First-principles data

Formula & System & Theory & Remark & Result \\
\hline
SiOCH model surface of methylated a-SiO$_2$ (2.8 Si-CH$_3$/nm², 1.4 OH/nm²) & reaction BuPO3H2 → O2P(OH)Bu* + H* (by O-H scission, opening one of the surface's Si-O bonds; BuPO3H2 = butylphosphonic acid), 1.45 nm² cell, gas at 10 Pa & transition-state theory on r2SCAN+rVV10 & this method missed its lab check on sticking probabilities; a lower path may exist; one patch of a glass that a learned potential made; the product can fall back, so it assumes a further step that takes 1 s; the slab may have a lower form; with estimated vibrations & log10 of the site-normalised net rate (s⁻¹) at 150 °C, parallel reactions not considered -10.1; log10 of the site-normalised net rate (s⁻¹) at 250 °C, parallel reactions not considered -11.3; log10 of the site-normalised net rate (s⁻¹) at 350 °C, parallel reactions not considered -12.2; log10 of the site-normalised net rate (s⁻¹) at 450 °C, parallel reactions not considered -12.8 \\
amorphous Ta2O5 with 4.7 OH per nm² & reaction MoCl5 → MoCl4* + Cl* at a full inhibitor layer of ethanol (bound by EtOH + OH* → C2H5O* + H2O; 4.7 per nm²), less one molecule per cell,, 1.27 nm² cell, gas at 10 Pa & transition-state theory on optB88-vdW//r2SCAN+rVV10 & not checked against measurements; from a constrained structure, not a true saddle; one patch of a glass that a learned potential made; other bonds change too; the product can fall back, so it assumes a further step that takes 1 s; the slab has a lower form; with estimated vibrations & log10 of the site-normalised net rate (s⁻¹) at 250 °C, parallel reactions not considered -10.9; log10 of the site-normalised net rate (s⁻¹) at 400 °C, parallel reactions not considered -11.4; log10 of the site-normalised net rate (s⁻¹) at 550 °C, parallel reactions not considered -11.7 \\
clean C54-TiSi$_2$(001) surface & reaction Hf(NMe2)4 → C8H23HfN4* + H* (by C-H scission; Hf(NMe2)4 = tetrakis(dimethylamido)hafnium) at a full inhibitor layer of pyridine (bound by pyridine → C5H4N* + H*; 3.8 per nm²), less one molecule per cell,, 1.57 nm² cell, gas at 10 Pa & transition-state theory on r2SCAN+rVV10 & not checked against measurements; assumes that the H is carried off; from a constrained structure, not a true saddle; its electronic state is in doubt; the slab has a lower form; with estimated vibrations & log10 of the site-normalised net rate (s⁻¹) at 150 °C, parallel reactions not considered -17.7; log10 of the site-normalised net rate (s⁻¹) at 250 °C, parallel reactions not considered -15.7; log10 of the site-normalised net rate (s⁻¹) at 350 °C, parallel reactions not considered -14.3 \\
amorphous HfO2 with 6.7 OH per nm² & reaction O-H* + Hf(OtBu)4 → O-Hf(OtBu)3* + tBuOH (Hf(OtBu)4 = tetrakis(tert-butoxo)hafnium) at a full inhibitor layer of aniline (bound by aniline + OH* → C6H6N* + H2O; 4.2 per nm²), 1.19 nm² cell, gas at 10 Pa & transition-state theory on ωB97M-V//r2SCAN+rVV10 & not checked against measurements; a surface atom is drawn up, over an unknown barrier; an unconfirmed saddle; crowded by its periodic images; one patch of a glass that a learned potential made; the separated products may be too high; with estimated vibrations & log10 of the site-normalised net rate (s⁻¹) at 150 °C, parallel reactions not considered -21.9; log10 of the site-normalised net rate (s⁻¹) at 250 °C, parallel reactions not considered -19.3; log10 of the site-normalised net rate (s⁻¹) at 350 °C, parallel reactions not considered -17.5 \\
(0001) surface of β-Si$_3$N$_4$ with 6.0 OH and 6.0 NH groups per square nanometre & reaction Mo(CO)6 → Mo(CO)5* + CO, 1.50 nm² cell, gas at 10 Pa & transition-state theory on optB88-vdW//r2SCAN+rVV10 & r2SCAN+rVV10 missed its lab check on sticking probabilities; the slab has a lower form & log10 of the site-normalised net rate (s⁻¹) at 150 °C, parallel reactions not considered -9.7; log10 of the site-normalised net rate (s⁻¹) at 250 °C, parallel reactions not considered -7.9; log10 of the site-normalised net rate (s⁻¹) at 350 °C, parallel reactions not considered -6.6; log10 of the site-normalised net rate (s⁻¹) at 450 °C, parallel reactions not considered -5.6 \\
bare Cu(111) & reaction [C5H4N]* + Hf(NMe2)4 → NMe2* + [C5H4N]Hf(NMe2)3* (Hf(NMe2)4 = tetrakis(dimethylamido)hafnium) at a full inhibitor layer of pyridine (bound by pyridine → C5H4N* + ½ H2; 4.7 per nm²), 1.48 nm² cell, gas at 10 Pa & transition-state theory on r2SCAN+rVV10 & not checked against measurements; a surface atom is drawn up, over an unknown barrier; from a constrained structure, not a true saddle; the final products' energy is unknown; with estimated vibrations & log10 of the site-normalised net rate (s⁻¹) at 150 °C, parallel reactions not considered -34.3; log10 of the site-normalised net rate (s⁻¹) at 250 °C, parallel reactions not considered -28.8; log10 of the site-normalised net rate (s⁻¹) at 350 °C, parallel reactions not considered -25.0 \\
bare Ru(0001) slab & reaction Hf(MeCp)2Me(OMe) → C14H19HfO* + H* (by C-H scission; Hf(MeCp)2Me(OMe) = methoxo(methyl)bis(methylcyclopentadienyl)hafnium) at a full inhibitor layer of acetic acid (bound by AcOH → C2H3O2* + ½ H2; 7.6 per nm²), less one molecule per cell,, 1.57 nm² cell, gas at 10 Pa & transition-state theory on r2SCAN+rVV10 & not checked against measurements; a product has no bond to the surface, and might desorb; assumes that the H is carried off; with estimated vibrations & log10 of the site-normalised net rate (s⁻¹) at 150 °C, parallel reactions not considered -18.1; log10 of the site-normalised net rate (s⁻¹) at 250 °C, parallel reactions not considered -15.5; log10 of the site-normalised net rate (s⁻¹) at 350 °C, parallel reactions not considered -13.7 \\
bare W(110) & reaction AlMe2(OiPr) → AlMe(OiPr)* + Me* (AlMe2(OiPr) = isopropoxodimethylaluminium) at a full inhibitor layer of (dimethylamino)trimethylsilane (bound by SiMe3(NMe2) → SiC5H14N* + ½ H2; 2.0 per nm²), 1.48 nm² cell, gas at 10 Pa & transition-state theory on r2SCAN+rVV10 & not checked against measurements; from a constrained structure, not a true saddle; the product can fall back, so it assumes a further step that takes 1 s; the top may be a constrained point on the way into the layer; with estimated vibrations & log10 of the site-normalised net rate (s⁻¹) at 150 °C, parallel reactions not considered -2.6; log10 of the site-normalised net rate (s⁻¹) at 250 °C, parallel reactions not considered -2.5; log10 of the site-normalised net rate (s⁻¹) at 350 °C, parallel reactions not considered -3.6 \\
amorphous Al2O3 with 7.2 OH per nm² & reaction OH* + OctPO3H2 → C8H18O3P* + H2O (OctPO3H2 = octylphosphonic acid), 2.22 nm² cell, gas at 10 Pa & transition-state theory on HSE06-D3(BJ)//r2SCAN+rVV10 & r2SCAN+rVV10 missed its lab check on sticking probabilities; includes a surface proton's move; no saddle was found; one patch of a glass that a learned potential made; other bonds change too; the path is probably at a poor site; the slab has a lower form; with estimated vibrations & log10 of the site-normalised net rate (s⁻¹) at 150 °C, parallel reactions not considered -1.5; log10 of the site-normalised net rate (s⁻¹) at 250 °C, parallel reactions not considered 1.7; log10 of the site-normalised net rate (s⁻¹) at 350 °C, parallel reactions not considered 3.5; log10 of the site-normalised net rate (s⁻¹) at 450 °C, parallel reactions not considered 4.1 \\
bare Pt(111) slab & reaction MoCl5 → MoCl4* + Cl* at a full inhibitor layer of 3-hexyne (bound by hexyne → C6H9* + ½ H2; 3.0 per nm²), 1.67 nm² cell, gas at 10 Pa & transition-state theory on optB88-vdW//r2SCAN+rVV10 & not checked against measurements; a surface atom is drawn up, over an unknown barrier; an unconfirmed saddle; each molecule is taken to wait as the bound ion; the adsorbed precursor is ionized, so this holds only at about one per cell; the product can fall back, so it assumes a further step that takes 1 s; with estimated vibrations & log10 of the site-normalised net rate (s⁻¹) at 250 °C, parallel reactions not considered -17.8; log10 of the site-normalised net rate (s⁻¹) at 400 °C, parallel reactions not considered -15.4; log10 of the site-normalised net rate (s⁻¹) at 550 °C, parallel reactions not considered -15.1 \\
bare TiN(100) & reaction WF6 → WF5* + F* at a full inhibitor layer of acetylacetone (enol) (bound by Hacac → C5H7O2* + ½ H2; 3.4 per nm²), 1.78 nm² cell, gas at 10 Pa & transition-state theory on r2SCAN+rVV10 & not checked against measurements; a product has no bond to the surface, and might desorb; each molecule is taken to wait as the bound ion; its electronic state is in doubt; the adsorbed precursor is ionized, so this holds only at about one per cell; the product can fall back, so it assumes a further step that takes 1 s; with estimated vibrations & log10 of the site-normalised net rate (s⁻¹) at 250 °C, parallel reactions not considered -8.5; log10 of the site-normalised net rate (s⁻¹) at 400 °C, parallel reactions not considered -8.5; log10 of the site-normalised net rate (s⁻¹) at 550 °C, parallel reactions not considered -9.3 \\
Cu2O(100) with 5.6 bridging OH per nm² (a model of copper's native oxide) & reaction O-H* + Ru(tmm)(CO)3 → O-Ru(CO)3(tmm·H)* (Ru(tmm)(CO)3 = tricarbonyl(trimethylenemethane)ruthenium) at a full inhibitor layer of ethanol (bound by EtOH + OH* → C2H5O* + H2O; 5.6 per nm²), less one molecule per cell,, 1.43 nm² cell, gas at 10 Pa & transition-state theory on rev-vdW-DF2//r2SCAN+rVV10 & not checked against measurements; the product can fall back, so it assumes a further step that takes 1 s; with estimated vibrations & log10 of the site-normalised net rate (s⁻¹) at 150 °C, parallel reactions not considered -26.9; log10 of the site-normalised net rate (s⁻¹) at 250 °C, parallel reactions not considered -24.4; log10 of the site-normalised net rate (s⁻¹) at 350 °C, parallel reactions not considered -22.7 \\
hydroxylated m-ZrO$_2$($\bar{1}$11), bridging OH coverage 4.5 nm⁻² & reaction O-H* + Ru(EtCp)2 → O-Ru(EtCp)* + EtCpH (Ru(EtCp)2 = bis(ethylcyclopentadienyl)ruthenium) at a full inhibitor layer of butanethiol (bound by BuSH + OH* → C4H9S* + H2O; 3.0 per nm²), less one molecule per cell,, 1.33 nm² cell, gas at 10 Pa & transition-state theory on r2SCAN+rVV10 & not checked against measurements; from a constrained structure, not a true saddle; other bonds change too; with estimated vibrations & log10 of the site-normalised net rate (s⁻¹) at 150 °C, parallel reactions not considered -20.5; log10 of the site-normalised net rate (s⁻¹) at 250 °C, parallel reactions not considered -16.9; log10 of the site-normalised net rate (s⁻¹) at 350 °C, parallel reactions not considered -14.5 \\
(110)-oriented silicon terminated with one hydrogen per topmost surface atom & reaction BuSH → SBu* + H* (by S-H scission, opening one of the surface's Si-Si bonds; BuSH = butanethiol), 1.25 nm² cell, gas at 10 Pa & transition-state theory on ωB97M-V//r2SCAN+rVV10 & r2SCAN+rVV10 missed its lab check on sticking probabilities; the product can fall back, so it assumes a further step that takes 1 s & log10 of the site-normalised net rate (s⁻¹) at 150 °C, parallel reactions not considered -17.2; log10 of the site-normalised net rate (s⁻¹) at 250 °C, parallel reactions not considered -14.1; log10 of the site-normalised net rate (s⁻¹) at 350 °C, parallel reactions not considered -12.0; log10 of the site-normalised net rate (s⁻¹) at 450 °C, parallel reactions not considered -11.2 \\
NH$_2$/OH/NH-terminated amorphous Si$_2$N$_2$O (1.7, 3.4 and 3.4 groups/nm², respectively) & reaction O-H* + Ru(tmm)(CO)3 → O-Ru(CO)3(tmm·H)* (Ru(tmm)(CO)3 = tricarbonyl(trimethylenemethane)ruthenium), 1.18 nm² cell, gas at 10 Pa & transition-state theory on optB88-vdW//r2SCAN+rVV10 & r2SCAN+rVV10 missed its lab check on sticking probabilities; its edge-sharing tetrahedra may be unusually reactive; one patch of a glass that a learned potential made; the product can fall back, so it assumes a further step that takes 1 s; the slab has a lower form & log10 of the site-normalised net rate (s⁻¹) at 150 °C, parallel reactions not considered -6.6; log10 of the site-normalised net rate (s⁻¹) at 250 °C, parallel reactions not considered -8.1; log10 of the site-normalised net rate (s⁻¹) at 350 °C, parallel reactions not considered -9.0; log10 of the site-normalised net rate (s⁻¹) at 450 °C, parallel reactions not considered -9.7 \\
amorphous WO3 with 4.1 OH per nm² (a model of tungsten's native oxide) & reaction MoCl5 → MoCl4* + Cl* at a full inhibitor layer of butanethiol (bound by BuSH + OH* → C4H9S* + H2O; 4.1 per nm²), less one molecule per cell,, 1.46 nm² cell, gas at 10 Pa & transition-state theory on optB88-vdW//r2SCAN+rVV10 & not checked against measurements; a product has no bond to the surface, and might desorb; from a constrained structure, not a true saddle; one patch of a glass that a learned potential made; the product can fall back, so it assumes a further step that takes 1 s; with estimated vibrations & log10 of the site-normalised net rate (s⁻¹) at 250 °C, parallel reactions not considered -1.7; log10 of the site-normalised net rate (s⁻¹) at 400 °C, parallel reactions not considered -3.3; log10 of the site-normalised net rate (s⁻¹) at 550 °C, parallel reactions not considered -5.1 \\